Computed values

HSE run on Sc2HfZr3Zn6 in I4mm, #107, -1% biaxial strain in the (001) plane finished: calculated band gap Eg = 0.0 eV
MACE-MPA-0 (machine-learned potential) run on Sr4Al5La in P4/mmm, #123 finished: E_f = -0.1 eV per atom